Simulation summary

| Formula | System | Method | Remark | Result |
|---|---|---|---|---|
| N-doped amorphous Ga-Zn-O (one N_O, Ga:Zn = 1:1) | Fermi level at the conduction band minimum, against ½N2 and ½O2 | DD-PBE0 | a learned potential made the glass; not checked against measurements, and a related check on crystals missed | standard deviation over sites of the formation energy (charge +1) 0.42 eV; standard deviation over sites of the formation energy (charge -1) 0.28 eV |
| chlorine interstitial (Cl_i) in a-In-Ga-Zn-O with In:Ga:Zn = 4:1:1 | Fermi level at the conduction band minimum, against ½Cl2 | DD-PBE0 | a learned potential made the glass; not checked against measurements | standard deviation over sites of the formation energy (charge -1) 0.31 eV |
| oxygen vacancy in amorphous indium–tin–zinc oxide (In:Sn:Zn atomic ratio 4:1:1) | Fermi level at the conduction band minimum, against ½O2 | r²SCAN | a learned potential made the glass; not checked against measurements; some of its traps are shallow in r2SCAN, and may ionise in a larger cell; at some sites another trap is over 1 eV lower | standard deviation over sites of the formation energy (charge 0) 0.54 eV |
| Cl on O's site in amorphous In-Ga-Zn oxide (In:Ga:Zn = 1:4:1) | Fermi level at the conduction band minimum, against ½Cl2 and ½O2 | HSE06 (relaxed in HSE06) | a learned potential made the glass; not checked against measurements | standard deviation over sites of the formation energy (charge +1) 0.50 eV |
| oxygen vacancy in amorphous In–Ge–O (In:Ge = 5:1) | Fermi level at the conduction band minimum, against ½O2 | DD-PBE0 | a learned potential made the glass; not checked against measurements; some of its traps are shallow in r2SCAN, and may ionise in a larger cell; at some sites another trap is over 1 eV lower | standard deviation over sites of the formation energy (charge 0) 0.39 eV |